Computed values

rev-vdW-DF2 predicts that W2N3H [P63/mmc] has a density of 12.11 g/cm³, an energy above competing phases of 30 meV/atom and a states at Fermi level of 0.23 per eV per atom.
DFT (r2SCAN) gives BaSnB2O6 [R-3] a density of 4.80 g/cm³, an energy above competing phases of -22 meV/atom and a cohesive energy of 6.08 eV/atom.
DFT (r2SCAN) gives antiperovskite InSc3N [Pm-3m] a density of 4.95 g/cm³, an energy above competing phases of -113 meV/atom, a cohesive energy of 5.13 eV/atom and a states at Fermi level of 0.47 per eV per atom.
DFT (r2SCAN) predicts that intermetallic FePd5CuIn [P4/mmm] has a density of 10.78 g/cm³, an energy above competing phases of -5 meV/atom, a cohesive energy of 4.27 eV/atom and a states at Fermi level of 0.25 per eV per atom.
r2SCAN+D4 gives WSeBr4 [I4] a density of 4.97 g/cm³ and an energy above competing phases of 18 meV/atom.
DFT (r2SCAN) gives intermetallic TbNiAl [P-62m] a density of 7.51 g/cm³, an energy above competing phases of 6 meV/atom and a states at Fermi level of 0.75 per eV per atom.
DFT (r2SCAN) predicts that V5S4 (vanadium sulfide) [I4/m] has a density of 5.04 g/cm³ and a states at Fermi level of 0.60 per eV per atom.
DFT (r2SCAN) gives Ho2AlGe2 (holmium aluminum germanide) [P4/mbm] a density of 8.11 g/cm³, an energy above competing phases of 19 meV/atom and a states at Fermi level of 0.33 per eV per atom.